Computed values

When CrTiO8S (space group P1, No. 1) is calculated with r²SCAN+U, the volume is 14.8 Å³/atom.

When Ho2Fe2Si2C (space group C2/m) is calculated with r²SCAN+rVV10 (remark: 4f moments left out), the net magnetic moment is 0.00 μB/atom.

We ran DFT-r2SCAN on the hafnium zirconium carbide HfZr2C2 (space group C2/c, No. 15) and found that its net magnetic moment is 0.00 μB/atom.

When the (311) surface of fcc lanthanum metal (space group Fm-3m, No. 225) is calculated with DFT-r2SCAN, the surface energy is 0.80 J/m2.